Simulation summary

Compound, Space group, Method, Result
BaSrPb4As4, P2/m, optB88-vdW, energy of formation -0.64 eV per atom
tetragonal Cu2HgS4Si, I-42m, r2SCAN50+SOC, calculated band gap 4.21 eV